Simulation summary

Crystal, Symmetry, System, Theory, Remark, Result, measured
BiSbV2O8, P2, -, PET-MAD-S 1.6 (machine-learned potential), without LO-TO splitting, top optical phonon 893 cm⁻¹, -
AlSi, P2_1/m, -, r²SCAN+D3(BJ), -, density of states within about 0.2 eV of the Fermi level 0.299 states/eV per atom; mean Fermi velocity 11.92 10⁵ m/s, -
Dy2CuAu, Fm-3m, -, HSE06, -, bulk modulus 79 GPa, -
AgSn, Cmcm, -, HISS+SOC, doubtful: it relaxed to a cell whose proportions differ from the given one's by over 8%, density of states within about 0.2 eV of the Fermi level 0.315 states/eV per atom; mean Fermi velocity 11.03 10⁵ m/s, -
Rb2TiBr4Cl2, I4/mmm, -, r2SCAN, -, energy of formation -1.93 eV per atom, -
CuAgS, C2/m, -, rVV10, -, density 6.538 g/cm³; mean distance to the nearest neighbour 2.443 Å; mean distance from Ag to its 6 nearest neighbours 2.758 Å, "CuAgS (stromeyerite, Cmcm): density 6.26 g/cm³ (from X-ray cell)"
TaNbZnNi, P4mm, -, PBEsol, -, bulk modulus 182 GPa, -
Hf2ZrSnSe8, P3m1, -, M08-SO, -, theoretical smallest direct gap 3.671 eV, -
Sr2CaTe3, P-3m1, -, LDA, -, energy of formation -1.74 eV per atom, -
Mo3WN4, P-6m2, uniaxial strain ε = -1.6% along [11-20], PET-OMat-S (machine-learned potential), -, lowest optical phonon at the zone centre (negative if imaginary) 124.5 cm⁻¹, -
Al8As7N, F-43m, -, HSE06, -, theoretical band gap 0.37 eV, -
Cs2Hg3Zr2S8, P-1, -, MACE-MPA-0 (machine-learned potential), -, shear modulus (Hill average) 6.02 GPa; Young's modulus (Hill average) 15.43 GPa; Poisson's ratio (Hill average) 0.281; longitudinal speed of sound in a polycrystal 2.118 km/s; transverse speed of sound in a polycrystal 1.168 km/s; elastic Debye temperature 121.1 K, -
AlInGaBAs4, Pm, -, PBEsol, -, theoretical smallest direct gap 0.292 eV, -
Na2BeGeSe3S, P1, -, r2SCAN, -, volume 23.1 Å³ per atom, -
BaSiF, R-3m, -, r²SCAN+rVV10, doubtful: it includes the strain energy of another functional's geometry, energy of formation -2.29 eV per atom, -
HfCuGe, P6_3/mmc, -, r²SCAN+SOC, -, density of states within about 0.2 eV of the Fermi level 0.328 states/eV per atom, -
YTi3, Cmcm, -, r2SCAN, -, volume 20.4 Å³ per atom, -
Cd2HfZn3, P4/mmm, -, r2SCAN, -, density of states within about 0.2 eV of the Fermi level 0.285 states/eV per atom, -
Lu2IClBr4, P1, -, r²SCAN+D3(BJ), -, theoretical smallest direct gap 3.993 eV, -
germyl chloride (GeH3Cl), Cmc2_1, at 6 GPa, HSE06+D3, -, theoretical smallest direct gap 5.988 eV, -
HfPt2SSe5, P3m1, -, rVV10, -, volume 22.9 Å³ per atom, -
CaAg4P2, Cmmm, -, MS-B86bl, -, density of states within about 0.2 eV of the Fermi level 0.250 states/eV per atom, -
epsilon-indium(III) sulfide, -, under biaxial strain of -0.5% in the (10-10) plane, r2SCAN, -, theoretical smallest direct gap 1.261 eV, "unstrained In2S3 (β, I41/amd): smallest direct gap 2.03 eV (300 K, optical)"
Ba2FeTaO6, Fm-3m, on the lattice of Ba2AlTaO6, PBEsol, -, density of states within about 0.2 eV of the Fermi level 0.205 states/eV per atom; spin polarisation near the Fermi level 11.03 %; largest spin moment on one atom 3.781 μB, -